Calculated properties

1. atomic H on the Al/Ru-terminated RuAl(110) surface, the most weakly bound atom of an adsorbed layer of 10.5 H atoms/nm² (8 per cell), with the others left on the surface, most stable site: rev-vdW-DF2 largest atomic displacement in the host lattice caused by all the cell's hydrogen atoms together 0.11 Å, host deformation energy E_def (per cell, all H atoms combined) 0.24 eV
2. the transition state for diffusion of B into the Si-terminated C49-TiSi2(021) surface, axes a < c < b, 1.2 B atoms/nm², between its most stable site up to 2.37 Å deep and that 2.37 to 4.73 Å deep: rev-vdW-DF2 (remark: the real surface would probably be partly covered by its own adatoms; the saddle leads to a state with a displaced host atom) max. host atom displacement 0.89 Å, energy penalty for host lattice deformation 2.39 eV